Calculated properties

## α-quartz SiO₂(0001) with a geminal silanol density of 9.7 nm⁻², etch step (*O)2SiF2 + SF4(g) → (*O)SiF3 + *OSF3 (SF4 breaking the Si-O back bond), 1.44 nm² slab model
r2SCAN+rVV10 results
remark: not checked against measurements
adsorption energy E_ads before reaction (negative = exothermic): -0.58 eV
E(product) − E(separated reactants): 1.32 eV
reaction energy from separated reactants to product at the most favorable site found: 1.01 eV

## dimerized silicon (100)-(2×1) whose dimers each carry one hydrogen atom and one OH group, the latter always on the same side of the row, reaction O-H* + SiCl4 → O-SiCl3* + HCl (first ligand exchange), lateral cell size 1.18 nm²
RPBE//r2SCAN+rVV10 results
remark: not checked against measurements
adsorption energy E_ads of the reactant (negative = exothermic): 0.25 eV
energy of the separated products relative to the separated reactants: 0.05 eV
reaction energy ΔE from non-interacting reactants to adsorbed products, desorption not included: 0.44 eV
E_des of the gas-phase product: -0.39 eV